Simulation summary

A Ge_{Ga} center in MAX-phase V2GaC (1/8 substitution) was studied in LDA (remark: doubtful: it includes the strain energy of another functional's geometry), where its substitutional energy equals 0.0 eV.

A (110)-oriented surface of CaLaZnIn in F-43m (film thickness 10.7 Å) was studied in r2SCAN+SOC (remark: doubtful: it includes the strain energy of another functional's geometry), where its surface energy σ equals 0.8 J m⁻².

Fe4Pd3Pt2 in Imm2 was studied in r2SCAN, where its atomic volume equals 14 Å³/atom.

A (100)-oriented surface of RuSn2 in I4/mcm (film thickness 6.4 Å) was studied in r2SCAN, where its surface energy σ equals 0.9 J m⁻².

A (010)-oriented surface of IrSiTe in P21/c (film thickness 9.4 Å) was studied in r2SCAN, where its EA equals 4.9 eV.

A (100)-oriented surface of CaRh2Al2 in P4/mbm (film thickness 11.1 Å) was studied in r2SCAN+rVV10 (remark: doubtful: it includes the strain energy of another functional's geometry), where its surface energy σ equals 2.1 J m⁻².

AgP2VS6 in P2/c was studied in PBEsol+DMFT (remark: not the ground state), where its largest paramagnetic-state d-shell local moment at long times equals 2.010 μB and its highest instantaneous on-site magnetic moment of the d electrons equals 2.469 μB.

MnTa2F12 in P-1 was studied in HSEsol (remark: doubtful), where its electron effective mass m* equals 4.19 m₀.

Within DSH, a Bi_{Zn} center in wurtz-stannite Cu2ZnSiS4 (1/4 substitution) is found to have a calculated largest spacing between adjacent energy levels near the Fermi level of 1.304 eV, a calculated energy of the lowest unoccupied state relative to the highest occupied state of 1.304 eV, a net spin magnetisation per cell of 1 μB and a largest single-site spin moment (m_max) of 0.303 μB. Experiment gives undoped Cu2ZnSiS4 (orthorhombic wurtz-stannite, Pmn21) an optical gap of 3.25 eV (optical band edge).

Within PBEsol, ordered LiAlSe0.5Te1.5 in C2 is found to have an average distance from Al to its 4 nearest neighbors of 2.567 Å.

W2IrRh in I4/mmm was studied in MS-PBEl, where its density of states N(E) averaged over approximately E_F ± 0.4 eV equals 0.468 states/eV per atom.

A Sb_{S} center in BeCd3S4 in P-43m (1/16 substitution) was studied in HSE06, where its calculated largest spacing between adjacent energy levels near the Fermi level equals 1.210 eV, its calculated energy of the lowest unoccupied state relative to the highest occupied state equals 0.113 eV, its net spin magnetisation per cell equals 1 μB and its largest single-site spin moment (m_max) equals 0.393 μB.